Relaxed structures from a DFT study of these cases:
- bis(cyclopentadienyl)ruthenium adsorbed on bare amorphous Al2O3
- the reaction RuCp2 → Ru(C5H5)* + C5H5* (RuCp2 = bis(cyclopentadienyl)ruthenium) on bare amorphous Al2O3

They can include metastable forms and reference structures, such as a clean host or a free molecule. Learned potentials proposed many of the starting structures, and made any amorphous part.

A slab (Al36C10H16O57Ru), relaxed in r2SCAN+rVV10 with the first 52 atoms held:
120
Lattice="10.3634 0 0 -0.0736 10.699 0 0 0 30" pbc="T T F"
H 0.559 4.656 6
H 9.607 0.713 6.198
H 5.632 10.403 6.731
O 0.467 5.129 6.828
O 9.748 10.666 6.761
H 9.216 6.821 7.071
O 5.081 10.394 7.52
H 5.85 3.325 7.611
H 1.074 0.032 7.696
O 8.667 6.339 7.703
O 9.895 2.857 7.856
O 7.309 9.059 7.923
O 7.394 1.112 8.008
O 5.21 2.731 8.013
O 2.407 3.369 8.13
Al 9.449 4.684 8.081
Al 1.776 5.05 8.104
O 2.843 6.349 8.106
Al 8.641 10.293 8.097
O 1.708 0.529 8.281
Al 1.059 2.227 8.485
Al 5.694 1.061 8.626
O 7.882 4.029 8.639
O 9.609 8.793 8.656
Al 8.473 2.212 8.85
Al 5.698 9.097 8.78
Al 8.071 7.672 8.858
O 3.776 9.044 9.201
Al 3.864 3.176 9.336
O 0.419 4.942 9.326
O 9.387 0.712 9.424
Al 3.141 7.388 9.432
O 4.031 1.361 9.509
O 6.329 7.542 9.528
Al 2.936 10.63 9.5
O 5.972 10.427 9.972
Al 6.879 4.149 10.114
O 0.801 2.328 10.245
O 5.134 4.168 10.174
Al 10.305 8.272 10.16
O 1.593 7.613 10.329
O 9.011 7.104 10.36
O 7.605 2.534 10.503
O 2.728 4.054 10.619
Al 0.226 0.58 10.739
O 4.096 6.629 10.674
Al 0.954 4.024 10.782
O 1.936 10.629 10.955
O 7.274 5.504 11.122
Al 5.875 6.843 11.183
O 9.971 9.604 11.252
Al 4.009 4.947 11.604
Al 5.896 10.129 11.684
Al 8.929 6.004 11.771
Al 8.108 1.89 12.015
O 10.106 4.571 11.988
Al 1.873 7.187 12.058
O 9.799 1.383 12.175
O 6.281 8.41 12.176
O 7.306 0.357 12.417
O 0.147 7.339 12.546
O 2.46 5.621 12.617
O 5.214 5.947 12.644
O 4.411 10.545 12.6
Al 2.515 10.372 12.677
O 4.51 3.5 12.752
Al 10.098 9.011 12.896
O 2.606 8.517 12.952
O 2.306 1.426 13.329
O 7.517 2.86 13.308
O 8.532 5.825 13.508
O 0.799 10.24 13.548
Al 0.468 1.288 13.623
Al 5.935 3.27 13.834
O 8.572 9.035 13.782
Al 3.463 2.609 13.873
Al 9.794 4.499 13.855
Al 6.907 8.388 13.855
Al 7.905 10.683 14.031
O 0.186 2.904 14.303
Al 4.877 0.043 14.377
Al 2.354 5.339 14.376
Al 5.12 6.062 14.362
O 4.984 1.813 14.565
O 6.393 9.975 14.635
O 0.653 5.532 14.74
O 9.138 0.94 14.842
Al 2.726 8.336 14.769
O 2.91 3.835 14.93
O 6.076 4.663 14.947
O 3.509 6.653 14.907
O 6.44 7.101 14.863
Al 7.707 5.685 15.124
O 3.565 9.808 15.104
O 8.699 4.162 15.395
Al 10.304 6.96 15.455
O 1.174 8.113 15.524
Al 9.298 2.555 15.55
O 8.768 6.746 16.102
H 1.424 2.899 16.228
H 1.017 0.173 16.32
H 7.1 2.326 16.299
C 1.014 0.87 17.15
C 1.16 2.301 17.097
C 7.525 2.087 17.268
H 7.414 10.544 17.302
C 7.627 0.777 17.83
Ru 9.573 1.801 18.065
H 7.772 4.124 18.172
C 7.775 3.053 18.302
C 1.135 2.795 18.434
C 0.906 0.496 18.514
H 1.232 3.83 18.721
H 0.701 10.187 18.876
C 7.938 0.932 19.208
C 0.984 1.682 19.31
C 8.024 2.332 19.5
H 8.102 0.127 19.908
H 0.915 1.728 20.386
H 8.262 2.765 20.459

A slab (Al36C10H16O57Ru), relaxed in r2SCAN+rVV10 with the first 52 atoms held:
120
Lattice="10.3634 0 0 -0.0736 10.699 0 0 0 30" pbc="T T F"
H 0.559 4.656 6
H 9.607 0.713 6.198
H 5.632 10.403 6.731
O 0.467 5.129 6.828
O 9.748 10.666 6.761
H 9.216 6.821 7.071
O 5.081 10.394 7.52
H 5.85 3.325 7.611
H 1.074 0.032 7.696
O 8.667 6.339 7.703
O 9.895 2.857 7.856
O 7.309 9.059 7.923
O 7.394 1.112 8.008
O 5.21 2.731 8.013
O 2.407 3.369 8.13
Al 9.449 4.684 8.081
Al 1.776 5.05 8.104
O 2.843 6.349 8.106
Al 8.641 10.293 8.097
O 1.708 0.529 8.281
Al 1.059 2.227 8.485
Al 5.694 1.061 8.626
O 7.882 4.029 8.639
O 9.609 8.793 8.656
Al 8.473 2.212 8.85
Al 5.698 9.097 8.78
Al 8.071 7.672 8.858
O 3.776 9.044 9.201
Al 3.864 3.176 9.336
O 0.419 4.942 9.326
O 9.387 0.712 9.424
Al 3.141 7.388 9.432
O 4.031 1.361 9.509
O 6.329 7.542 9.528
Al 2.936 10.63 9.5
O 5.972 10.427 9.972
Al 6.879 4.149 10.114
O 0.801 2.328 10.245
O 5.134 4.168 10.174
Al 10.305 8.272 10.16
O 1.593 7.613 10.329
O 9.011 7.104 10.36
O 7.605 2.534 10.503
O 2.728 4.054 10.619
Al 0.226 0.58 10.739
O 4.096 6.629 10.674
Al 0.954 4.024 10.782
O 1.936 10.629 10.955
O 7.274 5.504 11.122
Al 5.875 6.843 11.183
O 9.971 9.604 11.252
Al 4.009 4.947 11.604
Al 5.895 10.13 11.684
Al 8.929 6.005 11.77
Al 8.109 1.89 12.015
O 10.106 4.572 11.988
Al 1.874 7.188 12.058
O 9.798 1.382 12.177
O 6.28 8.411 12.176
O 7.308 0.356 12.415
O 0.148 7.339 12.546
O 2.46 5.621 12.618
O 5.215 5.946 12.643
O 4.412 10.547 12.601
Al 2.514 10.372 12.677
O 4.508 3.5 12.753
Al 10.1 9.01 12.896
O 2.609 8.517 12.952
O 2.305 1.426 13.331
O 7.517 2.851 13.315
O 8.531 5.826 13.507
O 0.8 10.238 13.546
Al 0.467 1.287 13.628
Al 5.934 3.27 13.834
O 8.573 9.035 13.78
Al 3.461 2.609 13.876
Al 9.795 4.503 13.854
Al 6.908 8.39 13.855
Al 7.909 10.684 14.028
O 0.178 2.905 14.299
Al 4.879 0.043 14.378
Al 2.355 5.338 14.377
Al 5.121 6.063 14.361
O 4.984 1.813 14.566
O 6.397 9.978 14.635
O 0.654 5.532 14.741
O 9.145 0.935 14.846
Al 2.73 8.336 14.769
O 2.907 3.833 14.932
O 6.076 4.664 14.945
O 3.511 6.652 14.907
O 6.439 7.104 14.862
Al 7.707 5.689 15.123
O 3.571 9.806 15.107
O 8.695 4.167 15.395
Al 9.283 2.558 15.542
Al 10.308 6.961 15.458
O 1.18 8.108 15.525
O 8.767 6.754 16.098
H 7.068 2.286 16.245
H 1.352 2.93 16.227
H 1.054 0.209 16.478
C 1.084 2.379 17.126
C 7.467 2.048 17.226
H 7.456 10.504 17.228
C 1.003 0.949 17.267
C 7.613 0.734 17.772
Ru 9.501 1.844 18.078
H 7.591 4.079 18.165
C 7.641 3.007 18.28
C 1 2.958 18.428
H 1.039 4.013 18.647
C 0.878 0.66 18.652
H 0.712 10.372 19.079
C 7.877 0.882 19.161
C 0.879 1.897 19.37
C 7.889 2.281 19.474
H 8.056 0.075 19.854
H 0.783 2.009 20.439
H 8.079 2.71 20.446

A slab (Al36C10H16O57Ru), relaxed in r2SCAN+rVV10 with the first 52 atoms held:
120
Lattice="10.3634 0 0 -0.0736 10.699 0 0 0 30" pbc="T T F"
H 0.559 4.656 6
H 9.607 0.713 6.198
H 5.632 10.403 6.731
O 0.467 5.129 6.828
O 9.748 10.666 6.761
H 9.216 6.821 7.071
O 5.081 10.394 7.52
H 5.85 3.325 7.611
H 1.074 0.032 7.696
O 8.667 6.339 7.703
O 9.895 2.857 7.856
O 7.309 9.059 7.923
O 7.394 1.112 8.008
O 5.21 2.731 8.013
O 2.407 3.369 8.13
Al 9.449 4.684 8.081
Al 1.776 5.05 8.104
O 2.843 6.349 8.106
Al 8.641 10.293 8.097
O 1.708 0.529 8.281
Al 1.059 2.227 8.485
Al 5.694 1.061 8.626
O 7.882 4.029 8.639
O 9.609 8.793 8.656
Al 8.473 2.212 8.85
Al 5.698 9.097 8.78
Al 8.071 7.672 8.858
O 3.776 9.044 9.201
Al 3.864 3.176 9.336
O 0.419 4.942 9.326
O 9.387 0.712 9.424
Al 3.141 7.388 9.432
O 4.031 1.361 9.509
O 6.329 7.542 9.528
Al 2.936 10.63 9.5
O 5.972 10.427 9.972
Al 6.879 4.149 10.114
O 0.801 2.328 10.245
O 5.134 4.168 10.174
Al 10.305 8.272 10.16
O 1.593 7.613 10.329
O 9.011 7.104 10.36
O 7.605 2.534 10.503
O 2.728 4.054 10.619
Al 0.226 0.58 10.739
O 4.096 6.629 10.674
Al 0.954 4.024 10.782
O 1.936 10.629 10.955
O 7.274 5.504 11.122
Al 5.875 6.843 11.183
O 9.971 9.604 11.252
Al 4.009 4.947 11.604
Al 5.887 10.109 11.68
Al 8.946 6.035 11.778
Al 8.094 1.831 11.995
O 10.146 4.615 11.999
Al 1.832 7.176 12.054
O 6.292 8.394 12.148
O 9.777 1.369 12.178
O 7.247 0.371 12.476
O 0.106 7.344 12.495
O 2.46 5.626 12.621
O 5.212 5.947 12.645
O 4.395 10.534 12.553
O 4.569 3.484 12.71
Al 2.522 10.353 12.687
O 2.543 8.515 12.94
Al 10.094 9.019 12.93
O 2.346 1.488 13.223
O 7.58 2.801 13.413
Al 0.596 1.375 13.52
O 8.52 5.824 13.497
O 0.769 10.315 13.552
Al 3.496 2.628 13.836
Al 6.911 8.341 13.826
O 8.544 9.062 13.778
Al 5.923 3.271 13.855
Al 9.887 4.645 13.883
Al 7.79 10.631 14.138
O 0 2.879 14.192
Al 4.847 0.037 14.333
Al 2.388 5.382 14.388
Al 5.129 6.058 14.364
O 4.998 1.804 14.521
O 6.276 9.86 14.595
O 0.706 5.582 14.8
Al 2.688 8.363 14.763
Al 8.727 2.633 14.867
O 2.952 3.861 14.874
O 6.083 4.654 14.932
O 3.535 6.698 14.896
O 6.448 7.084 14.867
O 3.433 9.908 14.979
Al 7.737 5.746 15.146
O 8.664 0.975 15.191
O 8.7 4.235 15.432
O 1.171 8.133 15.524
Al 0.082 6.882 15.863
O 8.779 6.799 16.103
H 2.658 4.708 17.251
H -0.026 4.966 17.532
C 2.151 5.551 17.701
C 0.72 5.704 17.802
C 2.753 6.728 18.233
H 3.813 6.927 18.274
C 0.462 6.987 18.438
H 9.847 7.396 18.638
C 1.724 7.604 18.688
H 1.871 8.583 19.116
Ru 1.587 5.724 19.785
H 2.725 3.127 20.471
H 0.053 3.41 20.688
C 2.209 3.967 20.911
C 0.794 4.116 21.027
C 2.823 5.13 21.469
H 3.883 5.32 21.531
C 0.531 5.369 21.659
H 9.92 5.772 21.886
C 1.784 5.997 21.933
H 1.924 6.956 22.408

A slab (Al36C10H16O57Ru), relaxed in r2SCAN+rVV10 with the first 52 atoms held:
120
Lattice="10.3634 0 0 -0.0736 10.699 0 0 0 30" pbc="T T F"
H 0.559 4.656 6
H 9.607 0.713 6.198
H 5.632 10.403 6.731
O 0.467 5.129 6.828
O 9.748 10.666 6.761
H 9.216 6.821 7.071
O 5.081 10.394 7.52
H 5.85 3.325 7.611
H 1.074 0.032 7.696
O 8.667 6.339 7.703
O 9.895 2.857 7.856
O 7.309 9.059 7.923
O 7.394 1.112 8.008
O 5.21 2.731 8.013
O 2.407 3.369 8.13
Al 9.449 4.684 8.081
Al 1.776 5.05 8.104
O 2.843 6.349 8.106
Al 8.641 10.293 8.097
O 1.708 0.529 8.281
Al 1.059 2.227 8.485
Al 5.694 1.061 8.626
O 7.882 4.029 8.639
O 9.609 8.793 8.656
Al 8.473 2.212 8.85
Al 5.698 9.097 8.78
Al 8.071 7.672 8.858
O 3.776 9.044 9.201
Al 3.864 3.176 9.336
O 0.419 4.942 9.326
O 9.387 0.712 9.424
Al 3.141 7.388 9.432
O 4.031 1.361 9.509
O 6.329 7.542 9.528
Al 2.936 10.63 9.5
O 5.972 10.427 9.972
Al 6.879 4.149 10.114
O 0.801 2.328 10.245
O 5.134 4.168 10.174
Al 10.305 8.272 10.16
O 1.593 7.613 10.329
O 9.011 7.104 10.36
O 7.605 2.534 10.503
O 2.728 4.054 10.619
Al 0.226 0.58 10.739
O 4.096 6.629 10.674
Al 0.954 4.024 10.782
O 1.936 10.629 10.955
O 7.274 5.504 11.122
Al 5.875 6.843 11.183
O 9.971 9.604 11.252
Al 4.009 4.947 11.604
Al 5.865 10.116 11.68
Al 8.93 6.026 11.76
Al 8.115 1.838 12.001
O 10.127 4.639 11.965
Al 1.88 7.187 12.058
O 9.788 1.346 12.175
O 6.262 8.4 12.162
O 7.271 0.351 12.41
O 0.156 7.338 12.527
O 2.47 5.622 12.624
O 5.215 5.938 12.641
O 4.392 10.549 12.593
O 4.553 3.463 12.731
Al 2.498 10.367 12.689
Al 10.101 9 12.894
O 2.606 8.512 12.963
O 2.285 1.432 13.332
O 7.572 2.723 13.483
O 8.533 5.861 13.491
O 0.79 10.232 13.548
Al 0.468 1.282 13.668
O 8.556 9 13.742
Al 9.894 4.659 13.843
Al 6.896 8.354 13.836
Al 3.46 2.599 13.853
Al 5.911 3.241 13.886
Al 7.881 10.617 14.017
O 0.046 2.961 14.103
Al 4.876 0.034 14.372
Al 2.396 5.364 14.391
Al 5.131 6.046 14.363
O 4.978 1.798 14.562
O 6.368 9.931 14.599
O 9.084 0.918 14.804
O 0.71 5.604 14.785
Al 2.745 8.343 14.787
Al 8.847 2.633 14.895
O 2.945 3.849 14.889
O 6.093 4.653 14.926
O 3.54 6.669 14.908
O 6.44 7.089 14.867
Al 7.727 5.739 15.138
O 3.553 9.83 15.092
O 8.702 4.249 15.395
Al 0.004 6.996 15.592
O 1.228 8.142 15.592
O 8.783 6.819 16.087
H 1.938 0.238 16.368
H 1.466 2.908 16.489
C 1.071 0.719 16.804
C 0.824 2.13 16.878
C 10.341 0.043 17.428
C 9.918 2.319 17.533
H 10.164 9.672 17.515
H 9.468 3.271 17.771
C 9.41 1.021 17.888
H 8.479 0.822 18.396
Ru 0.95 1.333 18.889
H 3.629 0.368 19.479
H 3.212 3.03 19.612
C 2.787 0.856 19.945
C 2.565 2.266 20.014
C 1.692 0.205 20.592
C 1.332 2.485 20.701
H 1.493 9.838 20.706
H 0.886 3.444 20.912
C 0.793 1.212 21.059
H 10.233 1.041 21.59

A slab (Al36C10H16O57Ru), relaxed in r2SCAN+rVV10 with the first 52 atoms held:
120
Lattice="10.3634 0 0 -0.0736 10.699 0 0 0 30" pbc="T T F"
H 0.559 4.656 6
H 9.607 0.713 6.198
H 5.632 10.403 6.731
O 0.467 5.129 6.828
O 9.748 10.666 6.761
H 9.216 6.821 7.071
O 5.081 10.394 7.52
H 5.85 3.325 7.611
H 1.074 0.032 7.696
O 8.667 6.339 7.703
O 9.895 2.857 7.856
O 7.309 9.059 7.923
O 7.394 1.112 8.008
O 5.21 2.731 8.013
O 2.407 3.369 8.13
Al 9.449 4.684 8.081
Al 1.776 5.05 8.104
O 2.843 6.349 8.106
Al 8.641 10.293 8.097
O 1.708 0.529 8.281
Al 1.059 2.227 8.485
Al 5.694 1.061 8.626
O 7.882 4.029 8.639
O 9.609 8.793 8.656
Al 8.473 2.212 8.85
Al 5.698 9.097 8.78
Al 8.071 7.672 8.858
O 3.776 9.044 9.201
Al 3.864 3.176 9.336
O 0.419 4.942 9.326
O 9.387 0.712 9.424
Al 3.141 7.388 9.432
O 4.031 1.361 9.509
O 6.329 7.542 9.528
Al 2.936 10.63 9.5
O 5.972 10.427 9.972
Al 6.879 4.149 10.114
O 0.801 2.328 10.245
O 5.134 4.168 10.174
Al 10.305 8.272 10.16
O 1.593 7.613 10.329
O 9.011 7.104 10.36
O 7.605 2.534 10.503
O 2.728 4.054 10.619
Al 0.226 0.58 10.739
O 4.096 6.629 10.674
Al 0.954 4.024 10.782
O 1.936 10.629 10.955
O 7.274 5.504 11.122
Al 5.875 6.843 11.183
O 9.971 9.604 11.252
Al 4.009 4.947 11.604
Al 5.887 10.109 11.682
Al 8.954 6.036 11.779
Al 8.096 1.831 11.992
O 10.156 4.616 12.008
Al 1.837 7.178 12.046
O 9.779 1.375 12.178
O 6.292 8.395 12.151
O 7.252 0.369 12.468
O 0.111 7.335 12.479
O 2.454 5.63 12.627
O 5.206 5.948 12.645
O 4.399 10.541 12.564
O 4.575 3.481 12.71
Al 2.526 10.367 12.667
O 2.575 8.527 12.896
Al 10.116 9.006 12.947
O 2.355 1.498 13.221
O 7.579 2.792 13.415
Al 0.603 1.386 13.513
O 8.525 5.822 13.497
O 0.786 10.327 13.536
Al 3.501 2.636 13.841
Al 6.919 8.341 13.826
O 8.553 9.063 13.779
Al 5.925 3.268 13.859
Al 9.9 4.665 13.904
Al 7.799 10.633 14.125
O 0.01 2.888 14.195
Al 4.847 0.033 14.345
Al 2.374 5.389 14.391
Al 5.125 6.055 14.364
O 4.997 1.802 14.533
O 6.287 9.866 14.595
Al 2.694 8.355 14.706
Al 8.733 2.63 14.854
O 2.969 3.877 14.874
O 6.084 4.654 14.931
O 0.71 5.565 14.88
O 3.529 6.698 14.903
O 6.442 7.085 14.861
O 3.451 9.88 15.01
Al 7.736 5.747 15.141
O 8.685 0.968 15.181
O 1.111 8.129 15.316
O 8.693 4.228 15.432
Al 0.094 6.906 15.962
O 8.769 6.799 16.091
H 0.011 4.59 16.938
H 9.865 9.044 16.931
H 2.668 5.204 17.092
H 2.108 9.326 17.515
C 0.557 4.908 17.815
C 1.957 5.217 17.903
C -0.04 8.832 17.884
C 1.34 9.026 18.21
Ru 0.796 6.937 18.704
C 0.015 4.938 19.132
H 8.572 8.24 19.13
C 9.625 8.465 19.07
C 2.271 5.432 19.272
H 9.349 4.748 19.392
C 1.49 8.792 19.605
H 3.244 5.683 19.667
C 1.074 5.253 20.033
C 0.206 8.448 20.138
H 2.412 8.853 20.163
H 0.985 5.358 21.104
H -0.005 8.194 21.166

A slab (Al36C10H16O57Ru), relaxed in r2SCAN+rVV10 with the first 52 atoms held:
120
Lattice="10.3634 0 0 -0.0736 10.699 0 0 0 30" pbc="T T F"
H 0.559 4.656 6
H 9.607 0.713 6.198
H 5.632 10.403 6.731
O 0.467 5.129 6.828
O 9.748 10.666 6.761
H 9.216 6.821 7.071
O 5.081 10.394 7.52
H 5.85 3.325 7.611
H 1.074 0.032 7.696
O 8.667 6.339 7.703
O 9.895 2.857 7.856
O 7.309 9.059 7.923
O 7.394 1.112 8.008
O 5.21 2.731 8.013
O 2.407 3.369 8.13
Al 9.449 4.684 8.081
Al 1.776 5.05 8.104
O 2.843 6.349 8.106
Al 8.641 10.293 8.097
O 1.708 0.529 8.281
Al 1.059 2.227 8.485
Al 5.694 1.061 8.626
O 7.882 4.029 8.639
O 9.609 8.793 8.656
Al 8.473 2.212 8.85
Al 5.698 9.097 8.78
Al 8.071 7.672 8.858
O 3.776 9.044 9.201
Al 3.864 3.176 9.336
O 0.419 4.942 9.326
O 9.387 0.712 9.424
Al 3.141 7.388 9.432
O 4.031 1.361 9.509
O 6.329 7.542 9.528
Al 2.936 10.63 9.5
O 5.972 10.427 9.972
Al 6.879 4.149 10.114
O 0.801 2.328 10.245
O 5.134 4.168 10.174
Al 10.305 8.272 10.16
O 1.593 7.613 10.329
O 9.011 7.104 10.36
O 7.605 2.534 10.503
O 2.728 4.054 10.619
Al 0.226 0.58 10.739
O 4.096 6.629 10.674
Al 0.954 4.024 10.782
O 1.936 10.629 10.955
O 7.274 5.504 11.122
Al 5.875 6.843 11.183
O 9.971 9.604 11.252
Al 4.009 4.947 11.604
Al 5.866 10.118 11.678
Al 8.938 6.022 11.76
Al 8.112 1.844 12.007
O 10.121 4.614 11.983
Al 1.89 7.192 12.058
O 9.791 1.371 12.163
O 6.257 8.4 12.155
O 7.285 0.342 12.4
O 0.165 7.336 12.522
O 2.474 5.624 12.624
O 5.216 5.936 12.643
O 4.39 10.556 12.587
O 4.549 3.459 12.734
Al 2.491 10.376 12.684
Al 10.107 8.995 12.89
O 2.613 8.519 12.963
O 2.269 1.438 13.333
O 7.557 2.691 13.514
O 8.532 5.885 13.485
O 0.793 10.232 13.536
Al 0.436 1.281 13.665
O 8.56 8.984 13.738
Al 6.895 8.348 13.822
Al 3.444 2.602 13.858
Al 5.898 3.233 13.895
Al 9.874 4.628 13.871
Al 7.897 10.608 14.008
O 0.034 2.935 14.202
Al 4.874 0.031 14.36
Al 2.384 5.366 14.393
Al 5.117 6.044 14.364
O 4.959 1.796 14.573
O 6.372 9.929 14.576
O 9.151 0.883 14.762
O 0.697 5.609 14.778
Al 2.742 8.354 14.788
O 2.952 3.86 14.894
O 6.084 4.652 14.935
O 3.53 6.673 14.913
O 6.427 7.093 14.865
Al 8.79 2.601 14.976
Al 7.726 5.76 15.12
O 3.578 9.819 15.112
O 8.703 4.277 15.358
Al -0.013 7.011 15.559
O 1.213 8.154 15.577
O 8.772 6.837 16.091
H 6.842 3.046 16.819
H 6.004 0.478 16.995
C 7.458 2.186 17.05
C 7.007 0.828 17.183
C 8.867 2.211 17.441
H 9.489 3.093 17.492
C 8.11 0.026 17.6
H 8.018 9.654 17.743
C 9.246 0.869 17.769
H 10.236 0.547 18.05
Ru 7.673 1.551 19.115
H 5.9 3.626 20.146
H 5.087 1.066 20.366
C 6.506 2.795 20.471
C 6.075 1.439 20.586
C 7.882 2.857 20.847
H 8.495 3.744 20.859
C 7.188 0.66 21.031
C 8.305 1.538 21.194
H 7.112 10.295 21.21
H 9.293 1.253 21.519
